First-principles data

interstitial Ni in amorphous GeO<sub>2</sub>, charge +3, mean over cells' lowest sites | r²SCAN (remark: this method missed its lab check; a learned potential made the glass; charge or spin leaves the guest in some cells; an electronic state is unsure) | distance from Ni to its nearest neighbor 1.93 Å
an extra Ni atom in amorphous La2Si2O7, charge -1, mean over cells' lowest sites | r²SCAN (remark: this method missed its lab check; a learned potential made the glass) | distance from Ni to its nearest neighbor 2.00 Å
interstitial Ni solute atom in amorphous Si:H with c_H = 10 at.%, charge 0, mean over cells' lowest sites | r²SCAN (remark: this method missed its lab check; a learned potential made the glass) | distance from Ni to its nearest neighbor 2.01 Å
GaAs (F-43m), Ni on Ga's site at the As core of the 30° Shockley partial, Burgers vector 1/6⟨112⟩, line along ⟨110⟩, glide plane (111), core structure: glide set, with its core atoms paired along the line, one defect per 16.0 Å of line | r²SCAN | nearest-neighbor distance of Ni at the dislocation core, charge state -1 2.37 Å | Löwdin charge on Ni at the dislocation core in charge state -1 0.77 e | local magnetic moment of Ni at the dislocation core, charge state -1 (Hirshfeld partitioning) 1.20 Bohr magnetons | distance r from the core center, most stable site, charge state -1 1.8 Å | Voronoi excess volume, before segregation, of its most favourable core site at charge -1 8.4 %